A gain peak (mostly the bend of CH bonded to three C) in the infrared difference spectrum (after less before, reacting groups only, field normal to the surface, 20 cm-1 line width) of the step C-H* + MoO2Cl2 → C-MoO2Cl* + HCl on diamond(111), with one H on each top C atom (0.9 nm² cell) was studied in r2SCAN+rVV10 (remark: not checked against measurements; the product may have lower forms), where its ΔI_IR gained per cell (equal-height single line) equals 1.5 km/mol.
Within optB88-vdW//rev-vdW-DF2, the reaction Ni(EtCp)2* → Ni(EtCp)* + (EtCp)* on Ni/Si-terminated NiSi(111) precovered with 3.9 I per nm² (periodic surface cell of 1.54 square nanometres) (remark: the same calculation in rev-vdW-DF2 missed its lab check on clean surfaces' barriers; the barrier may be too high, as the path starts above the reactants' lowest state) is found to have a transition-state energy relative to the adsorbed reactant of 1.40 eV.
Vanadium substituting for Ti in tetragonal SrTiO3 (charge 0, spin 1/2, about C1 symmetry, nucleus: O with 1 V at 1.75 Å, 1 Ti at 2.19 Å and 2 Sr at 2.70 to 2.73 Å, 1.75 Å from the atom with the most spin) was studied in DD-PBE0 on HSE06 geometries (remark: some of the distortion may be the host's own), where its isotropic ¹⁷O hyperfine constant A_iso equals 5.86 MHz, its ¹⁷O dipolar hyperfine coupling T (A∥ = a_iso + 2T) equals -1.92 MHz, its ¹⁷O quadrupolar coupling constant C_Q equals -0.57 MHz and its Voronoi atomic spin population ρ equals -0.045 electrons.
Within r2SCAN+rVV10, the reaction O(g) → O(surface) on Nb(110) + 3.3 O/nm² (adsorbed on the bare surface) (in-plane supercell area: 0.92 nm2) (remark: this method missed its lab check) is found to have an average reaction energy from zero to this coverage of -8.09 eV.
A Zn atom (with a share of the trapped electrons; neighbours O at 1.88, 1.91 and 1.94 Å; nearest metal Zn at 2.80 Å; 2.42 Å from the defect) at an O vacancy (charge 0; the missing O was bonded to 2 In and 2 Zn; nearest metals Zn at 1.8 Å, In at 2.2 Å, In at 2.2 Å, Zn at 2.4 Å and Zn at 3.1 Å) in amorphous In-Zn-O with In:Zn = 1:3 was studied in HSE06 ΔSCF on r2SCAN geometries (remark: not checked against measurements; a learned potential made the glass; it may ionize in a larger cell), where its zinc 2p core-level binding energy minus its mean value in the film without defects equals 0.47 eV.
the first transition state in the aqueous cleavage of the Si-O bond of Si(OH)3-OSi(OSiH3)3 (a cluster model of SiO2) by OH⁻ (3 further explicit waters, etchant at 1 mol/L, associative path; at this point: Si-O forms and H transfer) was studied in B3LYP-D4/C-PCM, where its interatomic distance r(Si-O) for the bond to the departing group equals 1.710 Å, its magnitude of the imaginary vibrational frequency equals 343 cm⁻¹, its silicon–oxygen separation along the forming bond equals 2.133 Å and its attack angle relative to the bond to the leaving group equals 177 °.
the reactant complex of the gas-phase ligand exchange Ni(acac)2 + SiH3N(CH3)2 → Ni(N(CH3)2)(acac) + SiH3OC(CH3)(CHC(CH3)(O)) (triplet; acac: acetylacetonate) was studied in r2SCAN-D4//ωB97X-D3(BJ) (remark: not checked against measurements; a ground state's spin is unsure), where its H_rel (298 K, separated reactants as zero) equals -75.6 kJ/mol.
Those unreacted Si-H bonds that were held in place (1 per cell) around the step Si-H* + Hf(NMe2)4 → Si-Hf(NMe2)3* + HNMe2 on Si0.5Ge0.5(100)-(2×1), with one H on each dimer atom (1.2 nm² cell) was studied in finite-field PBEsol (remark: not checked against measurements; one random arrangement of the alloy; the product may have lower forms; each bond is taken as a local mode), where its integrated molar absorption coefficient summed over their IR stretching bands (after the step, field normal to the surface) equals 8 km/mol.
An F atom (in a molecule with no bond to the surface; bonded to Cl) of intact adsorbed ClF3 on α-cristobalite SiO2(101) with OSiMe3 and OH coverages of 2.4 and 2.4 nm⁻² (θ = 0.61 nm⁻²) was studied in PBEsol ΔSCF on r2SCAN+rVV10 geometries (remark: not checked against measurements; one of several forms of this termination; at best metastable, as a reacted form is lower; less sure, as electrons probably drifted into a level that the hole pulls down; a charge-transfer final state, so the main line may lie higher), where its F 1s XPS chemical shift with respect to the F atom of gas-phase ClF3 that is bound to Cl and lies 1.61 Å from its non-hydrogen neighbour equals -2.62 eV.
An N atom (in C4H10N; bonded to 2 C, and to Ge of the surface) of the adsorbed product of the step SiH2(NEt2)2 → SiH2(NEt2)* + NEt2* on bare Ge(100), with buckled dimers (p(2×2)) (coverage 0.78 per nm²) was studied in HSE06 ΔSCF on r2SCAN+rVV10 geometries (remark: not checked against measurements; the product may have lower forms), where its ΔE_B(N 1s) vs. N bonded to 2 C and Si in gas-phase SiH2(NEt2)2 equals -1.14 eV.
gaseous Cu(dmae)2 (name: bis(2-dimethylaminoethoxo)copper) was studied in binary-encounter-Bethe (BEB) theory on Hartree-Fock orbitals with an ωB97M-V threshold (remark: not checked against measurements; its ionization threshold is unsure), where its maximum total electron ionization cross section σ_max equals 29.5 Å² and its energy of the electron-impact ionisation cross-section maximum equals 86 eV.
Within r2SCAN+rVV10, a surface Al atom (bonded to 3 N and F; 1.8 Å below the adsorbate-free surface's top heavy atom) beside intact adsorbed ZrCl4 on AlN(0001) surface with three F atoms per four surface Al atoms (θ = 1.00 nm⁻²) (remark: the slab has an unscreened polarization field; a bond of the surface opens) is found to have a minimum Al–N bond length of 1.86 Å, a longest Al-N bond distance of 1.91 Å and a r(Al-F) of 1.92 Å.
The (F_O + N_O) complex in monoclinic ZrO2 (charge -1, spin 1/2, on the O site with 4 Zr at a mean 2.21 Å and the O site with 3 Zr at a mean 2.09 Å, about C1 symmetry, nucleus: Zr with 7 O at 2.05 to 2.30 Å, 3.3 Å from the atom with the most spin) was studied in DD-PBE0 on HSE06 geometries, where its Voronoi atomic spin population ρ equals 0.066 electrons.
An O atom (bonded to 3 In and 1 Zn; 3.12 Å from the defect) (the higher in shift of 2 such) at an O vacancy holding one H (charge -1; as H on metal; the missing O was bonded to 2 In and 2 Zn; nearest metals Zn at 1.8 Å, Zn at 1.9 Å, In at 2.1 Å, In at 2.6 Å and Zn at 3.7 Å) in a-InGaZnO (In:Ga:Zn = 3:1:1) was studied in DFT (r2SCAN) (remark: not checked against measurements; a learned potential made the glass; it may ionize in a larger cell; metals trap two of the electrons, and in HSE06 such forms are almost never as stable as charge +1; without the cell's charged background, about 0.2 eV higher per unit of positive charge; with the core hole its sign may differ), where its initial-state O 1s core-level shift (CLS) from the mean O binding energy in the defect-free film equals 0.28 eV and its initial-state ΔBE(O 1s) vs. the same atom without the defect equals 0.01 eV.
Within DFT (r2SCAN), Pd at the coincidence interface of Mo(110) with Ti-terminated TiN(111) (one solute atom per 0.98 nm², matched at 14:13 surface cells, rotated by 0.8°, TiN strained by 0.2% and -2.7%) (remark: not checked against measurements; an idealized interface, with no sites tried inside the TiN) is found to have a ΔE_seg^s, bulk Mo substitutional site → TiN fracture surface (negative if segregation is favored) of -1.58 eV.
Cleavage on the (111) plane of MgO (space group Fm-3m) (cut between atomic planes 1.21 Å apart, with O outermost on one side and Mg on the other) was studied in PBEsol on rescaled r2SCAN geometries (remark: not checked against measurements; may depend on the slab's thickness), where its Griffith work of fracture after relaxation in a 1×1 in-plane cell (both fracture surfaces together) equals 11.42 J/m^2 and its rigid W_sep (both faces together, unrelaxed) equals 11.74 J/m^2.
The (Mg_Ga + F_i) complex in wurtzite GaN (space group P6_3mc, no. 186) (charge -1, spin 1/2, about Cs symmetry, nucleus: N with 4 Ga at 1.94 to 1.96 Å, 2.77 Å from the atom with the most spin) was studied in hybrid DFT (HSE06), where its isotropic hyperfine parameter A_iso of ¹⁴N equals 13.4 MHz, its dipolar hyperfine coupling T of ¹⁴N (A∥ = A_iso + 2T) equals 4.01 MHz, its ¹⁴N quadrupole coupling constant e²qQ/h equals 0.22 MHz, its η_Q equals 0.01, its Voronoi atomic spin population ρ equals 0.073 electrons and its spin-up minus spin-down s occupation in the atom's PAW sphere equals 0.006 electrons.
Within rev-vdW-DF2, I adatom on I-precovered (5.9 per nm²), Si-terminated Mo3Si(110) (periodic surface cell of 1.35 square nanometres) (remark: this method missed its lab check on clean surfaces) is found to have an energy of adsorption (negative = exothermic) of -1.31 eV and an E_ads − E_ads(clean surface), positive if weaker of 1.25 eV.
Within PBEsol on rescaled r2SCAN geometries, a freestanding (0001) thin film (t = 1.86 nm) of Ti (space group P6_3/mmc, no. 194) (8-layer slab) (remark: not checked against measurements) is found to have an excess energy with respect to bulk at 0 K of 0.248 eV per atom and a surface excess energy based on nominal area at 0 K of 2.18 J/m^2.
N on P's site next to S on P's site in zinc-blende GaP (space group F-43m) (charge 0, spin 1/2, about Cs symmetry, nucleus: Ga with 4 P at 2.36 to 2.37 Å, 7.33 Å from the atom with the most spin) was studied in PBEsol on HSE06 geometries (remark: this charge is never the stable one), where its Voronoi atomic spin population ρ equals 0.015 electrons.
Sb replacing Si at the coincidence heterointerface of the tetragonal polymorph of MoSi2, (110) face, and the Ta-terminated (0001) face of WC-prototype TaN (Γ = 1/0.71 atoms/nm², 4:9 interface supercell, twisted by 0.1°, TaN lattice strained 2.8% and 2.5%) was studied in DFT (r2SCAN) (remark: this method missed its lab check; an idealized interface, with no sites tried inside the TaN; the host has moments that may be an artifact; the conductor would break within itself first), where its Rice-Wang change in work of separation per solute atom, solute on the MoSi2 fracture surface (negative if embrittling) equals -2.30 eV and its ΔW_sep/A, solute on the MoSi2 fracture surface equals -0.52 J/m^2.
Within r2SCAN+rVV10, the reaction Hf(C2H5)2* + 2 F* → Hf vacancy + HfF2(C2H5)2(g) at a top Hf atom (originally bonded to 6 F) on non-crystalline HfOF2 (in-plane supercell area: 1.39 nm2) (remark: not checked against measurements; one site of one small amorphous model) is found to have an E_des(etch product) of 3.21 eV.
Pd on Si's site in beta-Si3N4 (space group P63/m) (charge -1, spin 3/2, about Cs symmetry, nucleus: N with 3 Si at 1.75 Å, 2.94 Å from the atom with the most spin) was studied in hybrid DFT (HSE06) (remark: the ground state is unsure), where its net p-electron spin within the atom's projector augmented-wave sphere equals 0.025 electrons.
Within TASK on r2SCAN geometries, Si3Ge (P-4m2) with Mg on 2.08% of the Si sites (7.5×10²⁰ cm⁻³) (ordered alloy, periodic array of neutral dopants, site beside 2 Si and 2 Ge, at the undoped r2SCAN lattice, site symmetry mm2, no spin-orbit coupling) (remark: not checked against measurements; its carriers are neither clearly free nor bound; the valence band edge is ill-defined) is found to have a calculated mean energy of the in-gap impurity band above the valence band maximum of 0.08 eV, a calculated offset from the valence band maximum to the bottom of the in-gap dopant band of -0.10 eV, a calculated upper edge of the in-gap impurity band relative to the VBM of 0.29 eV, a proportion of in-gap impurity band states occupied by electrons of 23 %, a proportion of the impurity-induced gap states residing on magnesium of 3 % and a contribution of the atoms neighboring Mg to the in-gap impurity band of 31 %.
Within DFT (r2SCAN), an H atom (neighbours Ga at 1.68 Å (which has 4 O), In at 1.90 Å (5 O); nearest O at 2.30 and 2.40 Å) at interstitial H (charge -1; as H on metal; nearest metals Ga at 1.7 Å, In at 1.9 Å, Ga at 3.0 Å, In at 3.2 Å and In at 3.4 Å) in amorphous In-Ga-O with In:Ga = 2:1 (remark: such values missed their lab check, which had only other elements; a learned potential made the glass; the structure isn't a minimum in HSE06; usually not the lowest form at this charge) is found to have a quadrupolar coupling C_Q(²H) of 0.061 MHz and an asymmetry parameter η of the electric field gradient tensor of 0.41.
IrF adsorbed on Ir(111) precovered with 3.9 N per nm² (1.03 nm² cell) was studied in rev-vdW-DF2, where its minimum Ir(ads)-Ir(surf) bond distance equals 2.47 Å and its intra-adsorbate Ir–F bond length equals 1.87 Å.
Within r2SCAN+rVV10//rev-vdW-DF2, the reaction SiH2I2* → SiH2I* + I* on Ni-terminated δ-Ni2Si(100) (axes b < a < c) precovered with 5.7 Cl per nm² (1.05 nm² cell) (remark: not checked against measurements; an adsorbed state may be short-lived; it may split as it lands) is found to have a ΔE_r (each adsorbed species calculated separately) of -1.43 eV.
an unsupported (-111) nanosheet comprising 6 cationic layers of m-Hf0.5Zr0.5O2 (P21/c) (Hf and Zr in alternate planes, with 2 H2O taken up on each face, doped with 2 La for Hf and 1 O vacancy per 44 Å² cell, dopants in the outermost cation layer at the face with the higher vacuum level before doping) was studied in one-shot HSE06 on r2SCAN+rVV10 orbitals and geometries (remark: not checked against measurements; includes a lasting rearrangement of the host), where its ΔE_sol(La) (hex. La2O3 in, monoclinic HfO2 out) equals -0.215 eV per La.
Within hybrid DFT (HSE06), Pt_Hf in ordered Hf0.5Zr0.5O2 (space group P2_1, no. 4) (alloy with ordered site occupancies) (remark: a charge may not be stable) is found to have a zero-phonon energy for hole capture at a centre of charge -1 of 2.88 eV, a d_FC (hole capture, initial charge state -1) of 1.62 eV, a mean phonon energy of the q → q + 1 hole-capture transition with q = -1 of 48 meV, a lower bound on the HR factor for hole capture at charge -1 of 33.8, a classical nonradiative hole-trapping barrier (defect charge -1 before capture) of 0.25 eV and an emission peak energy for radiative hole capture in charge state -1 of 1.26 eV.
Within ωB97M-V//ωB97X-D3(BJ), the gas-phase reaction MoOCl4 + SiF(OSiH3)3 → MoOCl3F + SiCl(OSiH3)3 (second reactant: a molecular model of a fluoride; surface modeled: silica) (remark: not checked against measurements) is found to have a Gibbs free energy of the products relative to the reactants at 100 °C and 1 bar of 26.4 kJ/mol, a Gibbs free energy of the products relative to the reactants at 200 °C and 1 bar of 24.9 kJ/mol, a Gibbs free energy of the products relative to the reactants at 300 °C and 1 bar of 23.5 kJ/mol and a Gibbs free energy of the products relative to the reactants at 400 °C and 1 bar of 22.2 kJ/mol.
Ru_i in 4H-SiC (space group P6_3mc, no. 186) (4H polytype, charge +1, spin 1/2, about Cs symmetry, nucleus: Si with 4 C at 1.86 to 1.93 Å and 1 Ru at 2.63 Å, 2.63 Å from the atom with the most spin) was studied in r2SCAN on HSE06 geometries (remark: the isotropic part lacks core polarization), where its ²⁹Si a_iso equals -39.7 MHz and its axial spin-dipolar term b of the ²⁹Si A-tensor (A∥ = a_iso + 2b) equals -1.38 MHz.
An O atom (bonded to 1 In and 2 Zn; 2.86 Å from the defect) at interstitial H (charge +1; as a hydroxyl; nearest metals Zn at 2.4 Å, In at 2.7 Å, In at 2.7 Å, Zn at 2.9 Å and Zn at 3.0 Å) in a-InGaZnO (In:Ga:Zn = 2:1:3) was studied in DFT (r2SCAN) (remark: not checked against measurements; a learned potential made the glass; without the cell's charged background, about 0.2 eV higher per unit of positive charge; with the core hole its sign may differ), where its initial-state O 1s core-level shift (CLS) from the mean O binding energy in the defect-free film equals -0.46 eV and its initial-state ΔBE(O 1s) vs. the same atom without the defect equals 0.11 eV.